Computed values

Crystal & Space group & Functional & a [Å] & Lattice parameter b [Å] & Unit cell dimension c [Å] & Angle between the a and c axes of the conventional cell [deg] \\
\hline
Hf2TiN3 & P21/m & DFT (r2SCAN) & 5.442 & 3.151 & 7.681 & 90.17 \\